Calculated properties

amorphous 1:4:1 indium-gallium-zinc oxide, Zn atom (bonded to 5 O; 3.44 Å from the defect) at an O vacancy holding one H (charge +1; as H on metal; the missing O was bonded to 2 Ga and 1 Zn; nearest metals Ga at 1.9 Å, Ga at 1.9 Å, Zn at 2.3 Å, Zn at 3.6 Å and Zn at 3.7 Å) / r²SCAN (remark: not checked against measurements; a learned potential made the glass; without the cell's charged background, about 0.2 eV higher per unit of positive charge; with the core hole its sign may differ) / initial-state chemical shift of the Zn 1s binding energy from its mean in the defect-free film 0.17 eV / change in the atom's initial-state Zn 1s binding energy on introducing the defect -0.02 eV
amorphous Ga-Zn-O with Ga:Zn = 2:1, Zn atom (bonded to 4 O; to 5 O without the defect; 2.83 Å from the defect) at an O vacancy holding two H (charge +2; as one H on metal and a hydroxyl; the missing O was bonded to 2 Ga and 1 Zn; nearest metals Ga at 1.7 Å, Zn at 2.0 Å, Ga at 2.5 Å, Zn at 2.9 Å and Ga at 3.1 Å) / r²SCAN (remark: not checked against measurements; a learned potential made the glass; includes a lasting rearrangement of the glass; without the cell's charged background, about 0.2 eV higher per unit of positive charge; with the core hole its sign may differ) / initial-state chemical shift of the Zn 1s binding energy from its mean in the defect-free film 0.31 eV / change in the atom's initial-state Zn 1s binding energy on introducing the defect 0.43 eV
amorphous In-Zn-O with In:Zn = 1:5, Zn atom (bonded to 4 O; 3.93 Å from the defect) at an O vacancy (charge +2; the missing O was bonded to 4 Zn; nearest metals Zn at 2.0 Å, Zn at 2.1 Å, Zn at 2.3 Å, Zn at 2.5 Å and Zn at 3.3 Å) / r²SCAN (remark: not checked against measurements; a learned potential made the glass; includes a lasting rearrangement of the glass; without the cell's charged background, about 0.2 eV higher per unit of positive charge; with the core hole its sign may differ) / initial-state chemical shift of the Zn 1s binding energy from its mean in the defect-free film 0.25 eV / change in the atom's initial-state Zn 1s binding energy on introducing the defect 0.09 eV
amorphous Ga-Zn-O with Ga:Zn = 1:1, Zn atom (bonded to 3 O; to 4 O without the defect; 1.62 Å from the defect) at an O vacancy (charge 0; the missing O was bonded to 1 Ga and 2 Zn; nearest metals Ga at 1.5 Å, Zn at 1.6 Å, Zn at 1.8 Å, Zn at 2.9 Å and Zn at 3.8 Å) / r²SCAN (remark: not checked against measurements; a learned potential made the glass; with the core hole its sign may differ) / initial-state chemical shift of the Zn 1s binding energy from its mean in the defect-free film 0.34 eV / change in the atom's initial-state Zn 1s binding energy on introducing the defect 1.14 eV
amorphous In-Zn-O with In:Zn = 1:2, Zn atom (bonded to 5 O; to 4 O without the defect; 3.07 Å from the defect) at an O vacancy holding one H (charge +1; as H on metal; the missing O was bonded to 1 In and 3 Zn; nearest metals Zn at 1.7 Å, Zn at 2.0 Å, Zn at 2.3 Å, In at 2.8 Å and In at 3.1 Å) / r²SCAN (remark: not checked against measurements; a learned potential made the glass; includes a lasting rearrangement of the glass; without the cell's charged background, about 0.2 eV higher per unit of positive charge; with the core hole its sign may differ) / initial-state chemical shift of the Zn 1s binding energy from its mean in the defect-free film -0.32 eV / change in the atom's initial-state Zn 1s binding energy on introducing the defect -0.38 eV
amorphous In-Ga-Zn oxide (In:Ga:Zn = 4:1:1), Zn atom (bonded to 4 O; 3.58 Å from the defect) at an O vacancy holding one H (charge +1; as H on metal; the missing O was bonded to 2 In, 1 Ga and 1 Zn; nearest metals Ga at 1.6 Å, Zn at 2.1 Å, In at 2.4 Å, In at 2.5 Å and Ga at 3.2 Å) / r²SCAN (remark: not checked against measurements; a learned potential made the glass; without the cell's charged background, about 0.2 eV higher per unit of positive charge; with the core hole its sign may differ) / initial-state chemical shift of the Zn 1s binding energy from its mean in the defect-free film -0.19 eV / change in the atom's initial-state Zn 1s binding energy on introducing the defect 0.12 eV
amorphous 1:2:1 indium-gallium-zinc oxide, Zn atom (neighbours O at 1.88, 1.90, 1.94 and 2.20 Å; nearest metal Ga at 2.83 Å; 3.06 Å from the defect) at interstitial H (charge +1; as a hydroxyl; nearest metals Ga at 2.4 Å, Ga at 2.8 Å, Ga at 2.8 Å, Zn at 2.8 Å and Ga at 2.9 Å) / r²SCAN (remark: not checked against measurements; a learned potential made the glass; includes a lasting rearrangement of the glass; without the cell's charged background, about 0.2 eV higher per unit of positive charge; with the core hole its sign may differ) / initial-state chemical shift of the Zn 1s binding energy from its mean in the defect-free film -0.36 eV / change in the atom's initial-state Zn 1s binding energy on introducing the defect -0.54 eV
amorphous In-Ga-Zn oxide (In:Ga:Zn = 1:1:2), Zn atom (with a share of the trapped electrons; neighbours O at 2.07, 2.12 and 2.15 Å; nearest metal Ga at 2.34 Å; 3.4 Å from the defect) at interstitial H (charge -1; as a hydroxyl; nearest metals Ga at 2.3 Å, Zn at 2.5 Å, Ga at 2.5 Å, Ga at 2.8 Å and Zn at 3.0 Å) / r²SCAN (remark: not checked against measurements; a learned potential made the glass; metals trap two of the electrons, and in HSE06 such forms are almost never as stable as charge +1; includes a lasting rearrangement of the glass; without the cell's charged background, about 0.2 eV higher per unit of positive charge; with the core hole its sign may differ) / initial-state chemical shift of the Zn 1s binding energy from its mean in the defect-free film 0.94 eV / change in the atom's initial-state Zn 1s binding energy on introducing the defect 0.26 eV
amorphous Ga-Zn-O with Ga:Zn = 1:2, Zn atom (bonded to 5 O; 3.97 Å from the defect) at an O vacancy holding two H (charge +2; as one H on metal and a hydroxyl; the missing O was bonded to 1 Ga and 3 Zn; nearest metals Ga at 1.7 Å, Zn at 2.1 Å, Zn at 2.3 Å, Zn at 2.9 Å and Ga at 3.4 Å) / r²SCAN (remark: not checked against measurements; a learned potential made the glass; without the cell's charged background, about 0.2 eV higher per unit of positive charge; with the core hole its sign may differ) / initial-state chemical shift of the Zn 1s binding energy from its mean in the defect-free film 0.23 eV / change in the atom's initial-state Zn 1s binding energy on introducing the defect 0.03 eV
amorphous In-Zn-O with In:Zn = 5:1, Zn atom (bonded to 5 O; 3.18 Å from the defect) at an O vacancy (charge +2; the missing O was bonded to 3 In and 1 Zn; nearest metals Zn at 1.3 Å, In at 2.3 Å, In at 2.4 Å, In at 2.9 Å and Zn at 3.2 Å) / r²SCAN (remark: not checked against measurements; a learned potential made the glass; includes a lasting rearrangement of the glass; without the cell's charged background, about 0.2 eV higher per unit of positive charge; with the core hole its sign may differ) / initial-state chemical shift of the Zn 1s binding energy from its mean in the defect-free film -0.14 eV / change in the atom's initial-state Zn 1s binding energy on introducing the defect 0.30 eV
amorphous 1:3:6 indium-gallium-zinc oxide, Zn atom (bonded to 4 O; 3.13 Å from the defect) at an O vacancy (charge +2; the missing O was bonded to 3 In and 1 Zn; nearest metals Zn at 2.4 Å, In at 2.4 Å, In at 2.5 Å, In at 2.7 Å and In at 2.9 Å) / r²SCAN (remark: not checked against measurements; a learned potential made the glass; includes a lasting rearrangement of the glass; without the cell's charged background, about 0.2 eV higher per unit of positive charge; with the core hole its sign may differ) / initial-state chemical shift of the Zn 1s binding energy from its mean in the defect-free film 0.08 eV / change in the atom's initial-state Zn 1s binding energy on introducing the defect -0.07 eV
amorphous 2:1:3 indium-gallium-zinc oxide, Zn atom (bonded to 4 O; 3.61 Å from the defect) at interstitial H (charge -1; as a hydroxyl; nearest metals Zn at 2.6 Å, Zn at 2.6 Å, In at 2.6 Å, In at 2.8 Å and In at 2.8 Å) / r²SCAN (remark: not checked against measurements; a learned potential made the glass; it may ionize in a larger cell; metals trap two of the electrons, and in HSE06 such forms are almost never as stable as charge +1; includes a lasting rearrangement of the glass; without the cell's charged background, about 0.2 eV higher per unit of positive charge; with the core hole its sign may differ) / initial-state chemical shift of the Zn 1s binding energy from its mean in the defect-free film -0.08 eV / change in the atom's initial-state Zn 1s binding energy on introducing the defect 0.20 eV
amorphous Ga-Zn-O with Ga:Zn = 5:1, Zn atom (bonded to 4 O; 3.97 Å from the defect) at an O vacancy (charge 0; the missing O was bonded to 3 Ga; nearest metals Ga at 1.5 Å, Ga at 1.6 Å, Ga at 2.1 Å, Ga at 3.6 Å and Ga at 3.7 Å) / r²SCAN (remark: not checked against measurements; a learned potential made the glass; with the core hole its sign may differ) / initial-state chemical shift of the Zn 1s binding energy from its mean in the defect-free film 0.09 eV / change in the atom's initial-state Zn 1s binding energy on introducing the defect 0.28 eV
amorphous Ga-Zn-O with Ga:Zn = 1:5, Zn atom (bonded to 4 O; 2.66 Å from the defect) at interstitial H (charge -1; as H on metal; nearest metals Zn at 1.6 Å, Zn at 1.7 Å, Zn at 2.7 Å, Zn at 2.9 Å and Zn at 3.0 Å) / r²SCAN (remark: not checked against measurements; a learned potential made the glass; usually not the lowest form at this charge; includes a lasting rearrangement of the glass; without the cell's charged background, about 0.2 eV higher per unit of positive charge; with the core hole its sign may differ) / initial-state chemical shift of the Zn 1s binding energy from its mean in the defect-free film -0.19 eV / change in the atom's initial-state Zn 1s binding energy on introducing the defect -0.04 eV
amorphous In-Zn oxide (In:Zn = 1:3), Zn atom (bonded to 4 O; 3.43 Å from the defect) at an O vacancy with one H 3.7 Å away (charge -1; as H on metal; the missing O was bonded to 4 Zn; the metals nearest to the vacant site are Zn at 1.3 Å, Zn at 1.7 Å, Zn at 1.7 Å, Zn at 2.8 Å and In at 3.3 Å) / r²SCAN (remark: not checked against measurements; a learned potential made the glass; it may ionize in a larger cell; metals trap two of the electrons, and in HSE06 such forms are almost never as stable as charge +1; includes a lasting rearrangement of the glass; without the cell's charged background, about 0.2 eV higher per unit of positive charge; with the core hole its sign may differ) / initial-state chemical shift of the Zn 1s binding energy from its mean in the defect-free film 0.27 eV / change in the atom's initial-state Zn 1s binding energy on introducing the defect 0.04 eV
amorphous In-Zn-O with In:Zn = 2:1, Zn atom (bonded to 4 O; 3.60 Å from the defect) at an O vacancy holding two H (charge +2; as one H on metal and a hydroxyl; the missing O was bonded to 2 In and 2 Zn; nearest metals Zn at 2.2 Å, In at 2.2 Å, Zn at 2.3 Å, In at 2.6 Å and In at 2.9 Å) / r²SCAN (remark: not checked against measurements; a learned potential made the glass; includes a lasting rearrangement of the glass; without the cell's charged background, about 0.2 eV higher per unit of positive charge; with the core hole its sign may differ) / initial-state chemical shift of the Zn 1s binding energy from its mean in the defect-free film -0.05 eV / change in the atom's initial-state Zn 1s binding energy on introducing the defect 0.12 eV